MACE-MPA-0 (machine-learned potential) run on Cr4BC in I422, No. 97, +1.6% (001) biaxial strain finished: volume = 9.1 Å³/atom